Computed values

P1 S4 Sc1 [P-1]; r2SCAN+D3(BJ); longest distance from P to its first shell of neighbours 2.054 Å
As2 Ni8 P1 [C2/m], biaxial ε∥ = -1.6%, (001) plane; DFT-r2SCAN; longest distance from P to its first shell of neighbours 2.288 Å; strain normal to the (001) plane 1.981 %
F3 P1 [Ama2], biaxial ε∥ = +1.5%, (100) plane; HSE06+D3; longest distance from P to its first shell of neighbours 1.578 Å; strain normal to the (100) plane -0.854 %
P1 Sb3 Ti1 [Pm], uniaxially strained by +2% along [010]; DFT-r2SCAN; longest distance from P to its first shell of neighbours 2.794 Å; mean transverse strain -0.621 %
Li1 Mo1 O1 P1 [Pmma], biaxial ε∥ = +2.4%, (100) plane; DFT-r2SCAN; longest distance from P to its first shell of neighbours 2.691 Å; strain normal to the (100) plane -1.081 %
TaNb3As2P2 [Cm], +2.25% biaxial strain in the (001) plane; DFT-r2SCAN; longest distance from P to its first shell of neighbours 2.598 Å; strain normal to the (001) plane -1.798 %
Al1 As1 In1 P1 [Pmm2], at 6 GPa; DFT-PBEsol; longest distance from P to its first shell of neighbours 2.484 Å; change in volume -7.059 %
P4 Se3 Te1 Y8 [Imm2], at 1 GPa; DFT-r2SCAN; longest distance from P to its first shell of neighbours 2.789 Å; change in volume -1.168 %
Ba2InSbP [P21/m], at 1 GPa; DFT-r2SCAN; longest distance from P to its first shell of neighbours 2.505 Å; change in volume -3.409 %
In5GaP4Sb2 [Pmm2], +1.6% biaxial strain in the (010) plane; DFT-r2SCAN; longest distance from P to its first shell of neighbours 2.609 Å; strain normal to the (010) plane -0.994 %
Mn1 Na1 O5 P1 [P-1]; DFT-r2SCAN; longest distance from P to its first shell of neighbours 1.544 Å
C6H6IP [P2_1/m], uniaxially strained by -1.6% along [010]; HSE06+D3; longest distance from P to its first shell of neighbours 1.722 Å
Al1 Ga2 P3 [Cm], at 1 GPa; DFT-r2SCAN; longest distance from P to its first shell of neighbours 2.367 Å; change in volume -1.089 %
Al1 Ga4 N1 P4 [P1], biaxial ε∥ = -2.4%, (001) plane; DFT-HSE06; longest distance from P to its first shell of neighbours 2.360 Å; strain normal to the (001) plane 1.785 %
Ge4RuP4 [P1]; DFT-HSE06; longest distance from P to its first shell of neighbours 2.393 Å
Al2 Ga4 N5 P1 [Cm], at 4 GPa; DFT-r2SCAN; longest distance from P to its first shell of neighbours 2.216 Å; change in volume -2.244 %